DFT results

formula & space group & system & functional & result \\
\hline
rhombohedral AsLi2NbO6 & R-3 & - & PBEsol+DMFT & largest lasting moment of a d shell in the paramagnet 0.036 μB; largest instantaneous moment of a d shell 1.390 μB \\
monoclinic CsS2V & C2/c & -3% uniaxial strain along [010] & PBEsol+DMFT & largest lasting moment of a d shell in the paramagnet 0.784 μB; largest instantaneous moment of a d shell 1.850 μB; mass enhancement of the quasiparticles 1.985 \\
NbO & Pm-3m & - & PBEsol+DMFT & largest lasting moment of a d shell in the paramagnet 0.107 μB; largest instantaneous moment of a d shell 1.582 μB; mass enhancement of the quasiparticles 1.129 \\
monoclinic CaMn2P2 & P2_1/m & - & PBEsol+DMFT & largest lasting moment of a d shell in the paramagnet 1.470 μB; largest instantaneous moment of a d shell 2.406 μB; mass enhancement of the quasiparticles 2.692 \\
tetragonal GeNbTi & I4/mmm & - & PBEsol+DMFT & largest lasting moment of a d shell in the paramagnet 0.224 μB; largest instantaneous moment of a d shell 1.740 μB; mass enhancement of the quasiparticles 1.244 \\
LiNbO3-type magnesium titanate & R3c & -1% uniaxial strain along [11-20] & PBEsol+DMFT & largest lasting moment of a d shell in the paramagnet 0.028 μB; largest instantaneous moment of a d shell 1.171 μB \\
Mn2Co4Al3In3 & I4/mmm & - & PBEsol+DMFT & largest lasting moment of a d shell in the paramagnet 3.188 μB; largest instantaneous moment of a d shell 3.410 μB \\
tetragonal C3Ta2V & P4/nmm & - & PBEsol+DMFT & largest lasting moment of a d shell in the paramagnet 0.218 μB; largest instantaneous moment of a d shell 1.779 μB; mass enhancement of the quasiparticles 1.162 \\
tetragonal FeNiPt2 & P4/mmm & +0.5% biaxial strain in the (001) plane & PBEsol+DMFT & largest lasting moment of a d shell in the paramagnet 2.825 μB; largest instantaneous moment of a d shell 2.987 μB \\
trigonal CoCu2In2 & P3m1 & - & PBEsol+DMFT & largest lasting moment of a d shell in the paramagnet 0.469 μB; largest instantaneous moment of a d shell 1.441 μB; mass enhancement of the quasiparticles 1.528 \\
cubic antiperovskite CInNi3 & - & - & PBEsol+DMFT & largest lasting moment of a d shell in the paramagnet 0.043 μB; largest instantaneous moment of a d shell 1.021 μB; mass enhancement of the quasiparticles 1.239 \\
hexagonal dimolybdenum nitride & P6_3/mmc & - & PBEsol+DMFT & largest lasting moment of a d shell in the paramagnet 0.132 μB; largest instantaneous moment of a d shell 1.726 μB; mass enhancement of the quasiparticles 1.132 \\
tetragonal PtRh2Ru & P4/mmm & - & PBEsol+DMFT & largest lasting moment of a d shell in the paramagnet 0.138 μB; largest instantaneous moment of a d shell 1.626 μB; mass enhancement of the quasiparticles 1.166 \\
tetragonal AuTi7 & P4/mmm & - & PBEsol+DMFT & largest lasting moment of a d shell in the paramagnet 0.309 μB; largest instantaneous moment of a d shell 1.700 μB; mass enhancement of the quasiparticles 1.262 \\
cubic CuTi3 & Fm-3m & - & PBEsol+DMFT & largest lasting moment of a d shell in the paramagnet 0.866 μB; largest instantaneous moment of a d shell 1.860 μB; mass enhancement of the quasiparticles 1.554 \\
tetragonal FeIr2Ta & I-4m2 & on the lattice of CrFeIr2 & PBEsol+DMFT & largest lasting moment of a d shell in the paramagnet 0.830 μB; largest instantaneous moment of a d shell 1.987 μB; mass enhancement of the quasiparticles 1.615 \\